Calculations on an O atom (neighbours Ga at 1.85 Å (which has 4 O), In at 2.09 Å (6 O), In at 2.10 Å (6 O)) in amorphous In-Ga-Zn oxide (In:Ga:Zn = 3:1:1) (defect-free, quenched sample 1, 1 eV broadening, energy scale calibrated to ZnO's measured peak) with LAK with a full core hole on r2SCAN geometries (remark: not checked against measurements; a learned potential made the glass) yield an O K-edge absorption cross section at the 1st of 2 peaks of 0.85 Mb and a σ_peak (O K-edge, 2nd of 2 peaks) of 0.98 Mb. With r2SCAN with half a core hole, we obtain for an O atom (of a hydroxyl; neighbours In at 2.12 Å (which has 5 O), In at 2.40 Å (5 O); H at 0.979 Å; 0.98 Å from the defect) at interstitial H (charge +1; as a hydroxyl; nearest metals In at 2.6 Å, In at 2.6 Å, In at 3.0 Å, Ga at 3.0 Å and Zn at 3.3 Å) in low-density amorphous InGaZnO4 (4.75 g/cm³) (spectral broadening 1 eV, measured ZnO peak used as the energy calibration standard) (remark: not checked against measurements; a learned potential made the glass) an O K-edge absorption cross section at the 1st of 2 peaks of 0.80 Mb and a σ_peak (O K-edge, 2nd of 2 peaks) of 1.17 Mb. With r2SCAN with half a core hole, we obtain for an O atom (neighbours Zn at 1.93 Å (which has 4 O), In at 2.04 Å (5 O), In at 2.13 Å (6 O)) in amorphous In-Zn oxide (In:Zn = 1:1) (defect-free, quenched sample 1, 1 eV broadening, energy scale calibrated to ZnO's measured peak) (remark: not checked against measurements; a learned potential made the glass) an O K-edge absorption cross section at the 1st of 4 peaks of 0.97 Mb, a σ_peak (O K-edge, 2nd of 4 peaks) of 0.84 Mb, an O K-edge XAS peak height (absolute cross section, 3rd of 4 peaks) of 0.83 Mb and an O K-edge NEXAFS peak height (absolute cross section, 4th of 4 peaks) of 0.50 Mb. With LAK with a full core hole on r2SCAN geometries, we obtain for an O atom (neighbours Ga at 1.90 Å (which has 5 O), Ga at 1.94 Å (4 O), Zn at 2.18 Å (4 O), In at 2.25 Å (5 O); 1.91 Å from the defect) at an O vacancy (charge +2; the missing O was bonded to 3 Ga; nearest metals Ga at 1.9 Å, Ga at 1.9 Å, Ga at 2.4 Å, Zn at 2.7 Å and Zn at 3.1 Å) in amorphous In-Ga-Zn oxide (In:Ga:Zn = 1:3:2) (1 eV broadening, energy scale calibrated to ZnO's measured peak) (remark: not checked against measurements; a learned potential made the glass) an O K-edge absorption cross section at the 1st of 3 peaks of 1.31 Mb, a σ_peak (O K-edge, 2nd of 3 peaks) of 0.75 Mb and an O K-edge XAS peak height (absolute cross section, 3rd of 3 peaks) of 0.56 Mb. With r2SCAN with half a core hole, we obtain for an O atom (neighbours Ga at 1.86 Å (which has 4 O), In at 2.23 Å (6 O), In at 2.31 Å (5 O), In at 2.31 Å (6 O)) in amorphous ternary oxide containing indium and gallium in a mole ratio of 1 to 1 (quenched structure 3, no defects, broadening of 1 eV, energy axis shifted so the ZnO peak matches experiment) (remark: not checked against measurements; a learned potential made the glass) an O K-edge absorption cross section at the 1st of 2 peaks of 1.01 Mb and a σ_peak (O K-edge, 2nd of 2 peaks) of 1.15 Mb. Calculations on an O atom (neighbours Zn at 1.96 Å (which has 4 O), Zn at 1.97 Å (4 O), Zn at 1.98 Å (4 O), Zn at 2.01 Å (4 O)) in amorphous In-Ga-Zn oxide (In:Ga:Zn = 3:1:2) (defect-free, quenched sample 3, rearranged to a lower form, 1 eV broadening, energy scale calibrated to ZnO's measured peak) with r2SCAN with half a core hole (remark: not checked against measurements; a learned potential made the glass) yield an O K-edge absorption cross section at the 1st of 2 peaks of 1.49 Mb and a σ_peak (O K-edge, 2nd of 2 peaks) of 0.75 Mb. Calculations on an O atom (neighbours Ga at 1.90 Å (which has 5 O), In at 2.12 Å (5 O), In at 2.17 Å (5 O), In at 2.35 Å (5 O); 3.16 Å from the defect) at an O vacancy (charge +2; the missing O was bonded to 2 In and 2 Zn; nearest metals In at 2.0 Å, Zn at 2.4 Å, In at 2.7 Å, Zn at 2.8 Å and In at 3.4 Å) in non-crystalline In–Ga–Zn oxide with [In]:[Ga]:[Zn] = 4:1:1 (spectral broadening 1 eV, measured ZnO peak used as the energy calibration standard) with r2SCAN with a full core hole (remark: not checked against measurements; a learned potential made the glass; includes a lasting rearrangement of the glass) yield an O K-edge absorption cross section at the 1st of 3 peaks of 0.93 Mb, a σ_peak (O K-edge, 2nd of 3 peaks) of 0.68 Mb and an O K-edge XAS peak height (absolute cross section, 3rd of 3 peaks) of 0.67 Mb. Calculations on an O atom (neighbours Ga at 1.89 Å (which has 4 O), Zn at 2.04 Å (4 O), In at 2.13 Å (6 O), In at 2.44 Å (6 O)) in non-crystalline In–Ga–Zn oxide with [In]:[Ga]:[Zn] = 5:1:6 (quenched structure 1, no defects, broadening of 1 eV, energy axis shifted so the ZnO peak matches experiment) with LAK with a full core hole on r2SCAN geometries (remark: not checked against measurements; a learned potential made the glass) yield an O K-edge absorption cross section at the 1st of 3 peaks of 1.01 Mb, a σ_peak (O K-edge, 2nd of 3 peaks) of 0.90 Mb and an O K-edge XAS peak height (absolute cross section, 3rd of 3 peaks) of 0.37 Mb.